Computed values

Compound  Space group  System  Functional  Remark  Result
(10-10)-oriented Bi₂In₆Co surface  No. 189  film thickness 13.8 Å  r²SCAN  -  average nearest-neighbor distance ⟨dNN⟩ 2.807 Å; slab thickness d between the centres of the outermost atoms 11.46 Å; shortest nearest-neighbor distance 2.628 Å
Sr₃BaS₄  No. 123  neutral S vacancy defect (Vac(S)) (next to 6 Sr), 32-site supercell  optPBE-vdW  -  calculated largest gap near EF 1.986 eV; calculated energy gap between occupied and unoccupied states 0.112 eV
YbCrO3  Pnma  neutral Li interstitial, 40-atom cell  GGA-PBEsol  4f levels left out; 4f moments left out  cell spin magnetic moment 23 μB; maximum local spin moment 2.656 μB
Au₂PtMg₃  No. 123  -  PET-MAD-S 1.6 (machine-learned potential)  -  elastic stiffness coefficient c44 59.91 GPa; Voigt-Reuss-Hill Poisson ratio ν_VRH 0.371
TiS3  P21/m  Hf substituting for Ti, 1 in 8  LDA  doubtful: it includes the strain energy of another functional's geometry  substitution energy -0.7 eV
(100)-oriented WMnGa₂O₈ surface  No. 65  film thickness 9.5 Å  HSEsol  -  ionization energy 7.7 eV
AgLiCs₂Br₃Cl  No. 99  -  GGA-PBEsol  -  bulk elastic modulus 18 GPa
Ni₅Pd₂Fe  No. 55  Al-for-Fe substitution (Al(Fe)), 1 of 4 replaced  GGA-PBEsol  -  near-Fermi-level density of states (DOS, window half-width ≈ 0.4 eV) 1.203 states/eV per atom; near-EF spin polarization -51.57 %; cell spin magnetic moment 22.85 μB; maximum local spin moment 2.973 μB
(100)-oriented NaRbSe surface  No. 129  film thickness 7.2 Å  HSE06  -  surface energy per unit area 0.4 J/m²
WCr  Pm-3m  (110) surface, 6.4 Å film  HSE06  -  calculated electronic band gap 0.0 eV
(100)-oriented RbCl₃ surface  No. 2  film thickness 22.0 Å  GGA-PBEsol  -  ionization energy 6.8 eV
Sn₃Zr₂S₅Se₅  No. 156  I-for-Se substitution (I(Se)) (site 5 of 5), 1 of 15 replaced  MS-B86bl  doubtful: it includes the strain energy of another functional's geometry  substitution energy 0.5 eV
Co₃IrHf₄  No. 166  neutral Co vacancy defect (Vac(Co)) (site 1 of 2), 32-site supercell  BEEF-vdW  -  near-Fermi-level density of states (DOS, window half-width ≈ 0.4 eV) 0.773 states/eV per atom; near-EF spin polarization 12.66 %; cell spin magnetic moment 11.87 μB; maximum local spin moment 1.234 μB
(010)-oriented CdLiCsO₂ surface  No. 2  film thickness 5.6 Å  r2SCAN+D4  -  ionization energy 3.8 eV
Ca2La3Sn3  P63/mcm  neutral Sn vacancy, 32-atom cell  GGA-PBEsol  -  near-Fermi-level density of states (DOS, window half-width ≈ 0.4 eV) 0.728 states/eV per atom
(100)-oriented Ga₂AgLa₈ surface  No. 12  film thickness 18.1 Å  GGA-PBEsol  -  near-Fermi-level density of states (DOS, window half-width ≈ 0.2 eV) 1.250 states/eV per atom
Y2C3N6  P-1  Rh substituting for Y, 1 in 6  GGA-PBEsol  -  substitution energy 7.9 eV
Sc₄SiSe₃  No. 139  -  GGA-PBEsol  -  frequency of the lowest Γ-point optical mode (negative values denote imaginary frequencies) 95.13 cm⁻¹
CdSiSb2  I-42d  (110) surface, 9.0 Å film  HSE06  -  CBM depth below vacuum 4.3 eV
Sr2CaI6  -  Te substituting for I (next to 2 Ca and 1 Sr) in a sheet, 1 in 18  r2SCAN+rVV10  -  ionization energy 6.3 eV
Fe₄YbGe₂  No. 136  -  BEEF-vdW  4f moments left out  near-Fermi-level density of states (DOS, window half-width ≈ 0.4 eV) 0.935 states/eV per atom; near-EF spin polarization -29.28 %; maximum local spin moment 1.251 μB
(11-20)-oriented Hg₄CdSe₂Te₃ surface  No. 160  film thickness 4.5 Å  r²SCAN  -  average nearest-neighbor distance ⟨dNN⟩ 2.684 Å; slab thickness d between the centres of the outermost atoms 3.005 Å; shortest nearest-neighbor distance 2.593 Å
ScMgSe₂  No. 164  neutral Se self-interstitial (Seᵢ), 36-site supercell  HSE06  -  near-Fermi-level density of states (DOS, window half-width ≈ 0.4 eV) 0.212 states/eV per atom
orthorhombic WP₂  -  Cu-for-W substitution (Cu(W)), 1 of 12 replaced  SOGGA  doubtful: it includes the strain energy of another functional's geometry  substitution energy 2.7 eV